| crystal | space group | system | theory | remark | result |
|---|---|---|---|---|---|
| Rb3W2Cl9 | P63/mmc | at 300 K | r2SCAN+U+rVV10 | - | phonon frequency at which cumulative κ_lat reaches 50% of the total 24 cm⁻¹; phonon frequency at which cumulative κ_lat reaches 90% of the total 60 cm⁻¹ |
| InGaAlSb3 | Imm2 | - | r2SCAN+SOC | The undoped crystal's own electrons and holes change the coefficient by 10 μV/K or more up to 10¹⁸ per cm³ at 600 K and up to 10¹⁹ at 900 K, and the second set's often at heavier doping and lower temperature too. Those values, of which some even have their sign reversed, hang on the gap, and on giving electrons and holes the same relaxation time. r2SCAN usually makes a gap too narrow. HSE06 gives these bands a gap of 0.72 eV | intrinsic c-axis conductivity normalised by the relaxation time τ at 300 K 9.1e-05 ×10¹⁸ per Ω m s; intrinsic c-axis conductivity normalised by the relaxation time τ at 600 K 0.021 ×10¹⁸ per Ω m s; intrinsic c-axis conductivity normalised by the relaxation time τ at 900 K 0.20 ×10¹⁸ per Ω m s |
| KLi4NbO5 | P-1 | - | r2SCAN meta-GGA | - | average vibrational frequency of the potassium atoms 124 cm⁻¹; average vibrational frequency of the lithium atoms 454 cm⁻¹; average vibrational frequency of the niobium atoms 258 cm⁻¹; average vibrational frequency of the oxygen atoms 414 cm⁻¹ |
| Bi2O3 | P-421c | - | r2SCAN meta-GGA | - | max. EO coefficient r_ij 1.89 pm/V; largest EO figure of merit n³r 25.9 pm/V; largest n³r divided by the dielectric constant along the field 0.65 pm/V |
| calcium metagermanate | C2/c | mobile holes (h⁺) | HSE06+SOC | - | highest power factor normalised by the relaxation time at 300 K 11 ×10¹⁰ W/(m K² s); highest power factor normalised by the relaxation time at 600 K 17 ×10¹⁰ W/(m K² s); highest power factor normalised by the relaxation time at 900 K 18 ×10¹⁰ W/(m K² s) |
| Ag2GeS3 | Cc | - | r2SCAN meta-GGA | - | frequency of the most intense IR-active phonon 413 cm⁻¹; integrated molar absorption coefficient of the strongest IR band 295 km/mol; total infrared absorption intensity 1480 km/mol; maximum polar LO phonon wavenumber 434 cm⁻¹ |
| BaSrMgSb2 | Cmc21 | - | r2SCAN+rVV10 and r2SCAN | signs depend on the cell's orientation | piezoelectric modulus d15 2.0 pC/N; piezoelectric modulus d24 12.8 pC/N; piezoelectric modulus d31 3.1 pC/N; piezoelectric modulus d32 18.9 pC/N; piezoelectric modulus d33 -34.3 pC/N |
| orthorhombic perovskite CaVO3 | - | - | r2SCAN+U | - | pressure derivative of the highest mode frequency 3.7 cm-1/GPa; Grüneisen parameter of the highest-frequency mode 0.89; minimum mode Grüneisen parameter for frequencies at or above 50 cm-1 0.55; volumetric elastic modulus 186 GPa |
| TlCuPS3 | P21/c | electrons | HSE06+SOC | - | S at carrier concentration 1e+18 cm⁻³ and T = 600 K -526 μV/K; S at carrier concentration 1e+19 cm⁻³ and T = 600 K -332 μV/K; S at carrier concentration 1e+20 cm⁻³ and T = 600 K -166 μV/K; S at carrier concentration 1e+21 cm⁻³ and T = 600 K -70 μV/K |
| Nb4O5 | P42/nmc | - | r2SCAN meta-GGA | - | mean on-site interatomic force constant (IFC) for Nb 343 N/m; mean on-site interatomic force constant (IFC) for O 213 N/m |
| TlIn3S5 | C2/m | mobile holes (h⁺) | HSE06+SOC | - | S at carrier concentration 1e+18 cm⁻³ and T = 600 K 679 μV/K; S at carrier concentration 1e+19 cm⁻³ and T = 600 K 481 μV/K; S at carrier concentration 1e+20 cm⁻³ and T = 600 K 284 μV/K; S at carrier concentration 1e+21 cm⁻³ and T = 600 K 117 μV/K |
| InB3O6 | C2 | - | r2SCAN meta-GGA | - | calculated E_g (nonpolar reference) 2.71 eV |
| sodium sulfide | Pnma | mobile holes (h⁺) | HSE06+SOC | - | S at carrier concentration 1e+18 cm⁻³ and T = 600 K 766 μV/K; S at carrier concentration 1e+19 cm⁻³ and T = 600 K 568 μV/K; S at carrier concentration 1e+20 cm⁻³ and T = 600 K 374 μV/K; S at carrier concentration 1e+21 cm⁻³ and T = 600 K 199 μV/K |
| Ni5O8 | R-3m | at 600 K | r2SCAN+U | - | κ_lat 13 W/(m K); isotope-pure lattice thermal conductivity (LTC) 14 W/(m K); κ_lat (grain size 100 nm) 9.3 W/(m K); phononic thermal diffusivity 3.6 mm²/s; volumetric heat capacity at constant volume 3.66 MJ/(m³ K); heat-capacity-weighted anharmonic linewidth (% of frequency) 1.5 |
| RbZn4(BO3)3 | P2/c | - | r2SCAN meta-GGA | without LO-TO splitting | ω_max(Γ) 1403 cm⁻¹ |
| ScRhF6 | R-3 | at 300 K | r2SCAN meta-GGA | - | grain-interior phonon thermal conductivity parallel to a at 100 nm grain size 5.7 W/(m K); grain-interior phonon thermal conductivity parallel to b at 100 nm grain size 5.7 W/(m K); κ_L ∥ c (within one 100 nm grain) 7.8 W/(m K) |